Formula  Case  Theory  Remark  Isotropic ⁹¹Zr HFCC [MHz]
monoclinic zirconia  Hf_Zr-Nb_Zr pair, charge -1, spin 1, about C1 symmetry, nucleus: Zr with 7 O at 2.07 to 2.26 Å, 3.43 Å from the atom with the most spin  PBEsol on HSE06 geometries  hardly checked against measurements for such a metal; the isotropic part is numerically unsure by about 3 MHz; the isotropic part lacks core polarization  -4.11